DFT results

Calculations on Sn6GaGe8C3 in Cm (close pair) with DFT-PBEsol yield a D(E) averaged from about 0.4 eV below to about 0.4 eV above E_F of 0.125 states/eV per atom.
Calculations on Hf_Ti in Ti-Au compound TiAu in P4/mmm (on 1 of 16 sublattice sites) with DFT-PBEsol yield a D(E) averaged from about 0.4 eV below to about 0.4 eV above E_F of 1.183 states/eV per atom.
Calculations on the Ni-Ga compound NiGa5 in I4/mcm with vdW-DF3-opt2 (remark: doubtful) yield a D(E) averaged from about 0.4 eV below to about 0.4 eV above E_F of 0.275 states/eV per atom.
Calculations on Mo2ReS5Te in Cm with r2SCAN+D3(BJ) yield a D(E) averaged from about 0.4 eV below to about 0.4 eV above E_F of 0.315 states/eV per atom.
Calculations on the zirconium cobalt germanide ZrCoGe in Pnma with DFT-r2SCAN yield a D(E) averaged from about 0.4 eV below to about 0.4 eV above E_F of 0.672 states/eV per atom.
With DFT-r2SCAN, we obtain for the cobalt nickel silicide CoNi2Si3 in P4/mmm a D(E) averaged from about 0.4 eV below to about 0.4 eV above E_F of 0.413 states/eV per atom.
Calculations on Mo3Ge2Si4 in I4/mmm with r2SCAN+D3(BJ)-ATM yield a D(E) averaged from about 0.4 eV below to about 0.4 eV above E_F of 0.125 states/eV per atom.
Calculations on PdNb2Se6 in C2/m with DFT (LDA) yield a D(E) averaged from about 0.4 eV below to about 0.4 eV above E_F of 0.234 states/eV per atom.
Calculations on V_Si⁰ in GeSiSrZn2 in I4mm (25-atom host supercell) with DFT-r2SCAN yield a D(E) averaged from about 0.4 eV below to about 0.4 eV above E_F of 0.218 states/eV per atom.
With DFT-HSE06, we obtain for Sc_Zr in hafnium zirconium bismuth phosphide Hf3ZrBi2P2 in P3m1 (on 1 of 4 sublattice sites) a D(E) averaged from about 0.4 eV below to about 0.4 eV above E_F of 0.287 states/eV per atom.
Calculations on Hg_Al in Zr-Rh-Al compound Zr6RhAl2 in P-62m (on 1 of 6 sublattice sites) with mBEEF yield a D(E) averaged from about 0.4 eV below to about 0.4 eV above E_F of 1.036 states/eV per atom.
With DFT-HSE06, we obtain for W_Hf⁰ in hafnium tungsten nitride HfWN in P3m1 (27-atom host supercell) a D(E) averaged from about 0.4 eV below to about 0.4 eV above E_F of 0.292 states/eV per atom.
Calculations on La8SiSb5Bi2 in Fmmm (middle pair) with DFT-PBEsol yield a D(E) averaged from about 0.4 eV below to about 0.4 eV above E_F of 0.466 states/eV per atom and an energy of the pair relative to the two isolated defects of 0.005 eV.
Calculations on Au_Nb in beta-W-type InNb3 (on 1 of 24 sublattice sites) with DFT (LDA) yield a D(E) averaged from about 0.4 eV below to about 0.4 eV above E_F of 1.109 states/eV per atom.
Calculations on the Pd-Bi compound Pd2Bi in Cmc21 with DFT-PBEsol yield a D(E) averaged from about 0.4 eV below to about 0.4 eV above E_F of 0.358 states/eV per atom, a G_Hill of 30.55 GPa, a polycrystalline Young's modulus (Hill) of 84.89 GPa, a Poisson's ratio (Hill) of 0.389, a polycrystalline P-wave velocity of 3.652 km s⁻¹ and an isotropic aggregate V_S of 1.555 km s⁻¹.
Calculations on V_Zr⁰ in Zr-Rh-Cu compound ZrRh2Cu in Fm-3m (32-atom host supercell) with HSE03 yield a D(E) averaged from about 0.4 eV below to about 0.4 eV above E_F of 0.533 states/eV per atom.
With mBEEF, we obtain for Hf substituting for Sr in Sr2CoPdN in P4/mmm (1 in 12) a D(E) averaged from about 0.4 eV below to about 0.4 eV above E_F of 0.460 states/eV per atom.
Calculations on the palladium chromium telluride PdCr2Te4 in I41/amd with DFT (LDA) yield a D(E) averaged from about 0.4 eV below to about 0.4 eV above E_F of 0.604 states/eV per atom, a spin polarization P close to the Fermi level of 23.04 % and a maximum spin magnetic moment on a single atom of 2.848 μ_B.
With DFT-HSE06, we obtain for In_Rh⁰ in rhodium nickel indium boride Rh2NiInB in P4/mmm (30-atom host supercell) a D(E) averaged from about 0.4 eV below to about 0.4 eV above E_F of 0.303 states/eV per atom.
Calculations on Pd_Cu⁰ in AsCuOPd in P4/nmm (32-atom host supercell) with DFT-r2SCAN yield a D(E) averaged from about 0.4 eV below to about 0.4 eV above E_F of 0.548 states/eV per atom.
Calculations on V_Au⁰ (4-fold site) in La-Ag-Au-Sn compound La2AgAu3Sn4 in P-4m2 (30-atom host supercell) with DFT-PBEsol yield a D(E) averaged from about 0.4 eV below to about 0.4 eV above E_F of 0.420 states/eV per atom.
With DFT-PBEsol, we obtain for the Hf-Co-Cu compound Hf3Co2Cu in P4/mmm a D(E) averaged from about 0.4 eV below to about 0.4 eV above E_F of 0.902 states/eV per atom.
Calculations on Cr substituting for Mn in a sheet of VMn3Te8 (1 in 9) with optB88-vdW yield a D(E) averaged from about 0.4 eV below to about 0.4 eV above E_F of 0.503 states/eV per atom, a spin polarization P close to the Fermi level of 39.42 % and a maximum spin magnetic moment on a single atom of 3.127 μ_B.
Calculations on Pb substituting for Al in YSc2Al in P4mm (1 in 8) with DFT-PBEsol yield a D(E) averaged from about 0.4 eV below to about 0.4 eV above E_F of 1.182 states/eV per atom.